ordered InTe0.5Se0.5 in P-3m1, trigonal, isolated sheet, 2 layers by DFT (LDA) => average electron effective mass 0.12 m_e
intermetallic Ba2Sr8Mg in C2/m, monoclinic, (100) slab, 8.3 Å film by DFT-PBEsol => E_vac − E_F 2.48 eV
TiNb2Ga4 in I4/mmm by mBEEF => DOS within ~0.2 eV of E_F 0.294 states/eV per atom
rubidium potassium platinum oxide (RbK2PtO4) in I-4m2, tetragonal, (100) slab, 9.5 Å film by DFT-HSE06 => DOS within ~0.2 eV of E_F 0.558 states/eV per atom
Ba4Se2IBr in P2/m, monoclinic, substitutional sulfur on the selenium site (SSe) (site 2 of 2), 1 in 8 by r2SCAN+D3(BJ)-ATM => ΔE_sub -0.25 eV
intermetallic Pt4CoNiCu8 in P2/m, monoclinic by PET-OMat-S (machine-learned potential) => Hill-averaged shear modulus G_H 71.24 GPa, isotropic Young's modulus in the Voigt–Reuss–Hill (VRH) scheme 188.3 GPa, maximum phonon frequency at Γ (simulation cell) 264.4 cm⁻¹, excess enthalpy over a mechanical mixture of R-3m Pt2NiCu4 and R-3m Pt2CoCu4 3.620 meV/atom, Poisson's ratio from the Hill-averaged bulk and shear moduli 0.322, polycrystalline longitudinal sound velocity 4.598 km/s
YCuAl2 in C2/m, neutral Cu vacancy (site 1 of 2), 36-atom cell by DFT-HSE06 => DOS within ~0.4 eV of E_F 0.422 states/eV per atom
intermetallic Pd3Au2In2 in R-3m, rhombohedral, substitutional mercury on the gold site (HgAu), 1 in 8 by DFT-r2SCAN => unit cell dimension a 4.570 Å, length of lattice vector c 20.58 Å, average distance from the impurity site to the 11 nearest atoms 3.009 Å, change in cell volume per atom 1.460 %
yttrium scandium indium nitride (YScIn2N4) in Cmmm, orthorhombic, neutral scandium on the yttrium site (ScY), 32-atom cell by DFT-PBEsol => DOS within ~0.4 eV of E_F 0.079 states/eV per atom
magnesium zirconium titanium nitride (Mg2ZrTiN4) in P2/m, monoclinic by DFT-r2SCAN => unit cell dimension a 5.369 Å, lattice constant b 3.120 Å, length of lattice vector c 5.392 Å
copper zinc oxide (Cu6ZnO8) in I4/mmm, tetragonal, substitutional fluorine on the oxygen site (FO), 1 in 16 by WC (remark: doubtful: it includes the strain energy of another functional's geometry) => ΔE_sub -0.84 eV
scandium indium manganese selenide (ScInMnSe3) in Cmcm, orthorhombic by DFT-HSE06 (remark: not the ground state) => largest atomic spin magnetic moment 4.315 Bohr magnetons
magnesium beryllium carbide (Mg7BeC16) in Immm, orthorhombic, far pair by DFT-r2SCAN => computed largest energy gap near the Fermi level 2.738 eV, computed ε(lowest unoccupied) − ε(highest occupied) 2.738 eV
LuTlPo2 in R-3m, rhombohedral, (11-20) slab, 6.6 Å film by DFT-HSE06 => computed electronic band gap 1.02 eV
PrCoGe3 in I4mm, (100) surface, 6.4 Å film by DFT-PBEsol (remark: doubtful) => DOS within ~0.2 eV of E_F 1.768 states/eV per atom, DOS spin polarization near E_F 72.55 %
Cu3Au-type Ni3In, substitutional antimony on the indium site (SbIn), 1 in 8 by DFT (LDA) (remark: doubtful: it includes the strain energy of another functional's geometry) => ΔE_sub -0.41 eV
hafnium indium gallium nitride (Hf4InGaN2) in P-6m2, hexagonal, (11-20) slab, 4.8 Å film by HISS => computed electronic band gap 0.00 eV
calcium nickel oxide (CaNi2O5) in Pmmn, orthorhombic, (100) slab, 5.4 Å film by r2SCAN+rVV10 => ionization energy 4.52 eV
Lu2SbPO8 in P-42m by DFT-r2SCAN => average electron effective mass 0.66 m_e
intermetallic TaPt2Pd in Pmmn, orthorhombic by PET-OMAD-S (machine-learned potential) (remark: without LO-TO splitting) => highest Γ-point phonon frequency 193 cm⁻¹
Tl2MnCl2Br4 in I4/mmm, tetragonal, (101) slab, 17.1 Å film by DFT-HSE06 => computed electronic band gap 1.19 eV
intermetallic ZrIrPt2 in P4/mmm, tetragonal by optB88-vdW => DOS within ~0.4 eV of E_F 0.548 states/eV per atom
Sr2CuO2ClI in I4mm, (100) surface, 4.0 Å film by SevenNet-l3i5 (machine-learned potential) => specific surface energy 0.51 J/m^2
zirconium titanium tantalum nitride (Zr3Ti2TaN6) in C2/m, monoclinic by PET-OMAD-S (machine-learned potential) => Hill-averaged shear modulus G_H 124.6 GPa, isotropic Young's modulus in the Voigt–Reuss–Hill (VRH) scheme 320.9 GPa, Poisson's ratio from the Hill-averaged bulk and shear moduli 0.287, polycrystalline longitudinal sound velocity 7.146 km/s, polycrystalline shear wave velocity 3.902 km/s, Θ_D (elastic) 587.5 K